GaAl3P4 in P-43m, Co on Ga's site, an ordered alloy / DD-RSH-CAM (remark: this charge state isn't settled) / distance from the Co atom to its nearest neighbour, P (charge +1) 2.39 Å / displacement of the Co atom from the lattice site (charge +1) 0.01 Å / distance from the Co atom to its nearest neighbour, P (charge 0) 2.40 Å / displacement of the Co atom from the lattice site (charge 0) 0.01 Å / distance from the Co atom to its nearest neighbour, P (charge -1) 2.40 Å / displacement of the Co atom from the lattice site (charge -1) 0.00 Å